AM05 run on Fe (Fm-3m), spins parallel finished: magnetization M = 0.00 μ_B/atom; vs experiment: Fe (phase not stated): saturation moment per atom = 2.2 μB (300 K, bulk value)
PBEsol run on Ta3Ni4 (I4/mmm), (110) in-plane biaxial strain of -1.6% finished: electronic density of states near the Fermi level (within about 0.2 eV) = 0.512 states/eV per atom, strain energy = 10.02 meV atom⁻¹, average in-plane normal stress (+ tensile, − compressive) = -7.708 GPa
HSE06 run on FePd4Au (Pmmm), two-up, two-down spin sequence finished: maximum atom-resolved spin moment = 3.758 Bohr magnetons, ΔE vs. the FM-start solution = 83.69 meV per Fe atom
r2SCAN run on FeCu2Ga (P4/mmm) finished: electronic density of states near the Fermi level (within about 0.2 eV) = 0.576 states/eV per atom, Fermi-surface average of v_F = 4.535 10⁵ m/s, spin polarisation near the Fermi level = -41.69 %, maximum atom-resolved spin moment = 2.675 Bohr magnetons
PBEsol run on Ga4PBi3 (P-43m) finished: electronic density of states near the Fermi level (within about 0.2 eV) = 0.084 states/eV per atom
SevenNet-0 (machine-learned potential) run on VMoPt8 (P4/m) (remark: without LO-TO splitting) finished: highest phonon wavenumber at q = 0 (without LO–TO splitting) = 168 cm^-1
WC run on HgScAu (P-62m) finished: electronic density of states near the Fermi level (within about 0.4 eV) = 0.691 states/eV per atom
LDA run on KReBr6 (R-3), -3% equibiaxial strain in (0001), other strain components zero finished: magnetization M = 0.25 μ_B/atom